{"compound": "Li2NiO3", "space_group": "C2/c, monoclinic", "method": "r²SCAN+U", "bulk modulus [GPa]": 133}
{"compound": "TlBi4V5W4O32", "space_group": "P1", "method": "HSE", "calculated band gap [eV]": 2.11}
{"compound": "Gd2HfO5", "space_group": "Pnma, orthorhombic", "method": "HSE", "calculated least direct gap [eV]": 5.47}
{"compound": "BaMgTe2", "space_group": "R-3m, rhombohedral", "method": "r²SCAN+rVV10", "density [g/cm³]": 5.11, "energy above competing phases [meV/atom]": 97, "cohesive energy [eV/atom]": 3.74}
{"compound": "LaRuGe3", "space_group": "Pm-3n", "system": "(100) surface", "method": "r²SCAN", "surface energy [J/m²]": 1.06}
{"compound": "HfSe", "space_group": "P-6m2", "system": "(21-30) surface", "method": "r²SCAN", "surface energy [J/m²]": 1.66}
{"compound": "ZnMo2O7", "space_group": "P21", "method": "r²SCAN", "shear modulus [GPa]": 15, "Young's modulus [GPa]": 33}
{"compound": "Li2InTe2", "space_group": "P-3m1, trigonal", "method": "r²SCAN", "bulk modulus [GPa]": 32}
{"compound": "RbZr4Cl5", "space_group": "P21/m, monoclinic", "method": "r²SCAN+rVV10", "density [g/cm³]": 4.17, "energy above competing phases [meV/atom]": 40, "cohesive energy [eV/atom]": 4.82, "states at Fermi level [per eV per atom]": 0.13}
{"compound": "Y2Cu2O5", "space_group": "Pnma, orthorhombic", "method": "r²SCAN+U", "density [g/cm³]": 5.16, "energy above competing phases [meV/atom]": 49}
{"compound": "Cu6AuO8(011) surface", "space_group": "Immm, orthorhombic", "method": "PET-MAD, on structures that it relaxed and DFT didn't", "remark": "on the first side of (011), O next to Cu, H to O", "barrier to splitting adsorbed H2O by a learned potential, which relaxed the structures [eV]": 0.30, "transition-state energy for splitting H2O by a learned potential, which relaxed the structures [eV]": -0.76, "energy of H2O's fragments side by side by a learned potential, which relaxed the structures [eV]": -1.20}
{"compound": "Tl2Sc6Sb3Te6", "space_group": "P-31m, trigonal", "method": "r²SCAN", "net magnetic moment [μB per atom]": 0.00}
{"compound": "VTcSi4", "space_group": "P21/m, monoclinic", "method": "r²SCAN", "volume [Å³ per atom]": 13.3}
{"compound": "ZnInAlSnN4", "space_group": "Pc", "system": "(210) surface", "method": "r²SCAN", "surface energy [J/m²]": 1.76}
{"compound": "ScWO4", "space_group": "Cmmm, orthorhombic", "method": "r²SCAN+U", "formation energy [eV per atom]": -2.92}
{"compound": "Au (gold)", "space_group": "P63/mmc, hexagonal", "method": "r²SCAN+rVV10", "formation energy [eV per atom]": 0.00}